Computed values

With GGA-PBEsol, we obtain for InAlOs2O8 (space group P-1, #2) (remark: doubtful) an E_mix (ref. OsAlO4 and OsInO4, both P21/c) of 18.90 meV/atom.